Computed values

Crystal, Symmetry, Case, experiment, Method, Remark, Result
AlMeCl2 adsorbed on bare TiN(100), -, "coverage 0.86 per nm², intact", -, r2SCAN+rVV10, "this method missed its lab check; counts from the monomer, though the vapour can be largely dimers", "E_slab+ads − E_slab − E_ads,free -2.72 eV"
low-density amorphous InGaZnO₄ (5.53 g/cm³), -, "O atom (bonded to 1 In, 1 Ga and 1 Zn; to 1 In, 1 Ga and 2 Zn without the defect; 2.98 Å from the defect) at an O vacancy (charge +2; the missing O was bonded to 2 In and 1 Ga; nearest metals In at 2.4 Å, In at 2.5 Å, Ga at 2.9 Å, Ga at 3.0 Å and Zn at 3.1 Å)", -, HSE06 on r2SCAN geometries, such values missed their lab check; a learned potential made the glass, C_Q (e²qQ/h) of ¹⁷O 5.43 MHz
Ir(111) (clean surface), -, "surface Ir atom (bonded to 9 Ir, and to N of the adsorbate; 0.1 Å above the adsorbate-free surface's top heavy atom) beside reacted SiMe3(NHSiMe3) (split into C4H13NSi2 (on Ir) and 2 × CH3 (on Ir)), coverage 0.98 per nm²", -, PBEsol ΔSCF on r2SCAN+rVV10 geometries, "its lab check passed, but had no case like this; other products may be lower", Fermi-referenced Ir 4f7/2 XPS binding energy calibrated to a single measured peak 60.77 eV; ΔE_B(Ir 4f7/2) relative to the substrate line -0.04 eV
reaction MoCp(CO)2(NO)* → MoCp(CO)2* + NO* on Mo(110), -, -, -, optB88-vdW//rev-vdW-DF2, the same calculation in rev-vdW-DF2 missed its lab check; an earlier saddle may be higher; it probably has a faster way to split, activation energy from the adsorbed reactant 0.53 eV; energy of the activated complex relative to the reactant in the gas phase -5.43 eV
hydroxylated (1̄11) surface of monoclinic HfO₂ with 2.3 terminal and 2.3 bridging OH groups per nm², -, "C atom (in C3H9HfNO; bonded to 3 H and N) of the adsorbed product of the step (O)2Hf(NEtMe)2* + H2O → (O)2Hf(NEtMe)(OH)* + HNEtMe (earlier: Hf(NEtMe)4 binds at O-H and loses NEtMe as HNEtMe, then the grafted group loses NEtMe as HNEtMe to another O-H), coverage 0.76 per nm²", -, HSE06 ΔSCF on r2SCAN+rVV10 geometries, "its lab check passed, but had no case like this; the product may have lower forms", "E_B(C 1s) (adsorbate-free surface E_vac = 0, calibrated to one experimental line) 290.64 eV"
wurtzite-structure Al₀.₇₅Sc₀.₂₅N with 8.33% of its cation sites occupied by Ga, -, "(0001) film at +3% biaxial strain, one quasi-random Al32Sc12Ga4N48 cell", -, HSE06 on r2SCAN+rVV10 geometries, this method missed its lab check, calculated band gap (counting any defect levels) 4.19 eV
zinc blende GeSi, -, Sc_Ge defect, -, DD-RSH-CAM, less sure for a partly filled d or f shell; this method missed its lab check, (0/−) level relative to the valence band maximum 0.21 eV; (0/−) level's depth below the conduction band minimum 0.80 eV
non-crystalline In-Zn oxide of metal composition In:Zn = 1:3, -, "Zn atom (bonded to 5 O at 2.01 to 2.15 Å) (the lower in coupling of 2 such), defect-free, quenched sample 2", -, LAK on r2SCAN geometries, such values missed their lab check; a learned potential made the glass, ⁶⁷Zn NQCC (C_Q) 21.3 MHz
bare Ru(0001) slab, -, "tetrakis(dimethylamido)hafnium adsorbed on a full inhibitor layer of 1-hexyne (bound by BuCCH → C6H9* + ½ H2; 6.3 per nm²), 1.57 nm² cell", -, r2SCAN+rVV10, not checked against measurements, E_ads of the molecule (negative = bound) -0.64 eV
bare W(110), -, "tetrakis(ethylmethylamido)hafnium adsorbed on a full inhibitor layer of (dimethylamino)trimethylsilane (bound by SiMe3(NMe2) → SiC5H14N* + ½ H2; 2.0 per nm²), less one molecule per cell,, 1.48 nm² cell", -, transition-state theory on r2SCAN+rVV10, not checked against measurements; with estimated vibrations, activation energy for molecular desorption from the Arrhenius equation at 250 °C 2.25 eV; log10 of the prefactor of molecular desorption in s⁻¹ at 250 °C 24.1; log10 k_des (k_des in s⁻¹) for desorption of the intact molecule at 150 °C -2.7; log10 k_des (k_des in s⁻¹) for desorption of the intact molecule at 250 °C 2.4; log10 k_des (k_des in s⁻¹) for desorption of the intact molecule at 350 °C 5.9
wurtzite GaN(0001) sandwiched between short-circuited Ti(0001) electrodes, -, "8 cation planes thick, hcp Ti strained to fit the film, single domain", -, PBEsol with a finer k-mesh on r2SCAN+rVV10 geometries, "the same calculation in r2SCAN+rVV10 missed its lab check; an electrode reconstructed; an interface reacted; carriers spilled into the film in r2SCAN+rVV10, so barriers and fields reflect a pinned band edge, not the interface; includes any change in the interface's bonding", ΔΦ_B for electrons (P away from electrode − P toward electrode) -1.16 eV
"In₂O₃(111) (bixbyite, hydroxylated, 3.4 bridging OH/nm²)", -, "band of the Mo-Cl stretch of Cl bonded to Mo (mixed with the skeletal bend at Mo bonded to Cl and three O; one mode per cell) at the reacting site after the step O-H* + MoO2Cl2 → O-MoO2Cl* + HCl, 1.8 nm² cell", -, DFT-PBEsol, not checked against measurements; noisy force constants; the product may have lower forms, infrared intensity per cell for polarization perpendicular to the surface 58 km/mol
amorphous SiO₂ surface bearing 4.1 OH groups per nm², -, "reaction O-H* + Ta(NMe2)5 → O-Ta(NMe2)4* + HNMe2 (Ta(NMe2)5 = pentakis(dimethylamido)tantalum) at a full inhibitor layer of acetic acid (bound by AcOH + OH* → C2H3O2* + H2O; 3.4 per nm²), less one molecule per cell,, 1.45 nm² cell", -, ωB97M-V//r2SCAN+rVV10, not checked against measurements; one patch of a glass that a learned potential made; the slab has a lower form, ΔE_rxn (separated reactants → adsorbed products) -0.76 eV; reaction energy from the separated reactants to the separated products -1.35 eV
formation of RuF₄* and SiCl₃F* from RuF₅* and SiCl₃* on the Ru/Si-terminated (110) facet of CsCl-structured RuSi, -, -, -, harmonic transition-state theory on optB88-vdW//rev-vdW-DF2, "the same calculation in rev-vdW-DF2 missed its lab check on barriers; only an estimate, as no saddle converged; further bonds break past the saddle", "log10(k_f/s⁻¹) at 200 °C, per site at unit coverages -4.5; log10(k_f/s⁻¹) at 300 °C, per site at unit coverages -2.0; log10(k_f/s⁻¹) at 400 °C, per site at unit coverages -0.2; log10 of the site-normalized backward rate constant in s⁻¹ at unit coverages, 300 °C -0.6"
amorphous Ta₂O₅ surface bearing 4.7 OH groups per nm², -, "reaction O-H* + Ru(EtCp)(dmpd) → O-Ru(dmpd)* + EtCpH (Ru(EtCp)(dmpd) = (2,4-dimethylpentadienyl)(ethylcyclopentadienyl)ruthenium), 1.27 nm² cell", -, r2SCAN+rVV10, one patch of a glass that a learned potential made; the slab has a lower form, d(Ru–O) of the new bond in the product 1.98 Å
isolated system of one neutral lithium atom and one neutral silver atom, -, "lowest electronic state found, classical scattering by the repulsive part of the potential, by centre-of-mass energy", -, scalar-relativistic LDA, not checked against measurements, momentum transfer cross-section σ_mt at a collision energy of 100 eV 1.99 Å²; momentum transfer cross-section σ_mt at a collision energy of 300 eV 1.04 Å²; momentum transfer cross-section σ_mt at a collision energy of 1000 eV 0.455 Å²; momentum transfer cross-section σ_mt at a collision energy of 3000 eV 0.182 Å²
wurtzite GaN, -, "Sᵢ defect, in the lowest form on its migration path", -, DFT-HSE06, a rival form or path lies close; not checked against measurements, "minimum principal component of the elastic dipole tensor for q = 0 (positive = expansive) 19.1 eV; second-largest principal component of the elastic dipole tensor for charge state 0 (positive if the defect expands the lattice) 23.9 eV; P_1 in the 0 charge state (elastic dipole principal values ordered P_1 ≥ P_2 ≥ P_3, positive for dilatation of the crystal) 32.4 eV"
gas-phase dissociative ionization e⁻ + MoCp(OMe) → MoCp + OCH3⁺ (rearranged) + 2 e⁻, -, -, -, B2GP-PLYP-D3(BJ)//ωB97X-D3(BJ), not checked against measurements, thermochemical threshold at 0 K 12.31 eV
Al3Sc, Pm-3m, O trapped at a vacancy of Al, -, DFT-r2SCAN, not checked against measurements, log₁₀(N_vac/N_host) for a trapped O fraction of 0.5 at T = 100 °C -5.6; log₁₀(N_vac/N_host) for a trapped O fraction of 0.5 at T = 400 °C -3.4; log₁₀(N_vac/N_host) for a trapped O fraction of 0.5 at T = 800 °C -2.4
a-Si₃N₄ with an areal density of 4.3 per nm² for NH₂ and 4.3 per nm² for NH, -, "reaction Ru(tmm)(CO)3 → RuC7H6O3(NH2)* (in which the surface's Si-N bond parts, with what it took from the surface in brackets; Ru(tmm)(CO)3 = tricarbonyl(trimethylenemethane)ruthenium), 1.16 nm² cell, gas at 10 Pa", -, transition-state theory on r2SCAN+rVV10, "this method missed its lab check on sticking probabilities; its edge-sharing tetrahedra may be unusually reactive; one patch of a glass that a learned potential made; the product can fall back, so it assumes a further step that takes 1 s; the slab has a lower form; with estimated vibrations", "log₁₀ of the net reaction rate per surface site (s⁻¹) at 150 °C, side reactions ignored -14.7; log₁₀ of the net reaction rate per surface site (s⁻¹) at 250 °C, side reactions ignored -12.4; log₁₀ of the net reaction rate per surface site (s⁻¹) at 350 °C, side reactions ignored -11.0; log₁₀ of the net reaction rate per surface site (s⁻¹) at 450 °C, side reactions ignored -11.4"
PtCu₃, "Pm3̄m, cubic", -, a = 3.717 Å (cubic), DFT-r2SCAN, -, unit-cell parameter a 3.684 Å
amorphous In-Ga-Zn oxide (In:Ga:Zn = 5:1:6), -, "O atom (bonded to 2 In and 1 Ga; 3.05 Å from the defect) at an O vacancy (charge 0; the missing O was bonded to 3 In; nearest metals In at 1.3 Å, In at 2.2 Å, In at 3.0 Å, Zn at 3.3 Å and In at 3.3 Å)", -, HSE06 on r2SCAN geometries, such values missed their lab check; a learned potential made the glass; includes a lasting rearrangement of the glass, C_Q (e²qQ/h) of ¹⁷O 6.27 MHz
HMe-amd adsorbed on Sc/Si-terminated ScSi(010) (axes c < a < b), -, "HMe-amd: N,N'-dimethylacetamidine", -, rev-vdW-DF2, the program warned about an electronic state, ΔE_ZPE upon adsorption -0.01 eV; total net Bader charge summed over the adsorbate atoms -1.11 e; ΔΦ upon adsorption (1 adsorbate per 1.16 nm²) 0.07 eV; highest adsorbate normal-mode frequency (harmonic approximation) 3311 cm-1
Si-H bond breaking by aqueous HF₂⁻ etchant on silicon (SiH(SiH₃)₂-H cluster model), -, "2 further explicit waters, etchant at 1 mol/L, associative path", -, ωB97M-V/SMD//B3LYP-D4, this method missed its lab check, "ΔG‡ at 25 °C (maximum rise in G from the reactants or any prior minimum) 76.7 kJ/mol; log10 k (Eyring, per bond, k in s⁻¹, 25 °C, 1 M etchant) -0.7; Eyring log(k_2/M⁻¹ s⁻¹) per bond at 25 °C and infinite dilution -0.7"